Computed values

compound; space group; method; result
RaRhF6; R-3m; r2SCAN; "closest Rh–F contact distance 1.92 Å; closest Ra–F contact distance 2.86 Å"
Tl3YbSe3; P21/m; r²SCAN+rVV10; "closest Yb–Se contact distance 2.82 Å; closest Tl–Se contact distance 3.00 Å"
Hf2ON2; P1; r2SCAN; "closest Hf–N contact distance 2.07 Å; closest Hf–O contact distance 2.10 Å"
Sc3ZrPd2; P4/mmm; r2SCAN; "closest Sc–Pd contact distance 2.83 Å; closest Sc–Zr contact distance 3.19 Å"
La2Ni2Zn; C2/c; r2SCAN; "nearest-neighbour Ni–Ni distance 2.55 Å; closest Ni–Zn contact distance 2.59 Å; closest La–Ni contact distance 2.87 Å"
TaCo2Au; P4/mmm; r2SCAN; "closest Co–Au contact distance 2.64 Å; closest Ta–Co contact distance 2.64 Å"
K2BaPuO6; P21/c; r2SCAN; "closest Pu–O contact distance 1.96 Å; closest Ba–O contact distance 2.61 Å; closest K–O contact distance 2.72 Å"
TmFe4Ge2; P42/mnm; r2SCAN; "closest Fe–Ge contact distance 2.42 Å; closest Tm–Ge contact distance 2.93 Å"
Sc2Co3Al9; Cmcm; r2SCAN; "closest Co–Al contact distance 2.40 Å; closest Sc–Al contact distance 2.86 Å"
CsAgP2O6; P21/c; r2SCAN; "closest P–O contact distance 1.49 Å; closest Ag–O contact distance 2.32 Å; closest Cs–O contact distance 3.01 Å"
SrPdZn; P-6m2; r2SCAN; "closest Pd–Zn contact distance 2.53 Å; closest Sr–Pd contact distance 3.33 Å"
ZrNiZnAl; F-43m; r2SCAN; "closest Ni–Al contact distance 2.69 Å; closest Zr–Ni contact distance 2.69 Å; closest Zr–Zn contact distance 2.69 Å"
C8H16CuN4O2; P-1; r²SCAN+rVV10; "closest H–C contact distance 1.09 Å; closest N–C contact distance 1.19 Å; closest C–O contact distance 1.20 Å; closest N–Cu contact distance 1.93 Å"
Y3Sc5; Pmm2; r2SCAN; "nearest-neighbour Sc–Sc distance 3.26 Å; closest Y–Sc contact distance 3.39 Å; nearest-neighbour Y–Y distance 3.44 Å"
LaPuPd2As2O2; P4mm; r2SCAN; "closest Pu–O contact distance 2.37 Å; closest La–O contact distance 2.39 Å; closest Pd–As contact distance 2.49 Å"
MoAlB MAB phase; Cmcm; r2SCAN; "nearest-neighbour B–B distance 1.81 Å; closest Al–B contact distance 2.30 Å; closest Mo–B contact distance 2.35 Å"
Ca2ScNi3As4; P-4m2; r2SCAN; "closest Ni–As contact distance 2.37 Å; closest Sc–As contact distance 2.61 Å; closest Ca–As contact distance 3.13 Å"
TlAgPbF6; P42nm; r2SCAN; "closest Tl–F contact distance 2.18 Å; closest Ag–F contact distance 2.37 Å; closest Pb–F contact distance 2.40 Å"
Y2Pt2Si; C2/c; r2SCAN; "closest Pt–Si contact distance 2.52 Å; closest Y–Pt contact distance 2.99 Å"
Zr3WMn8; P1; r2SCAN; "nearest-neighbour Mn–Mn distance 2.43 Å; closest W–Mn contact distance 2.79 Å; closest Zr–Mn contact distance 2.85 Å"
NaCoAsCl6; P312; r²SCAN+U; "closest Co–Cl contact distance 2.46 Å; closest As–Cl contact distance 2.51 Å; closest Na–Cl contact distance 2.83 Å"
Zr2Ir5Si3; Cmc21; r2SCAN; "closest Ir–Si contact distance 2.30 Å; closest Zr–Si contact distance 2.66 Å; closest Zr–Ir contact distance 2.77 Å"
Sc2Cu2Zn3; C2/m; r2SCAN; "closest Cu–Zn contact distance 2.48 Å; closest Sc–Cu contact distance 2.66 Å"
LaScMg6; P4/mmm; r2SCAN; "nearest-neighbour Mg–Mg distance 3.13 Å; closest Sc–Mg contact distance 3.13 Å; closest La–Mg contact distance 3.35 Å"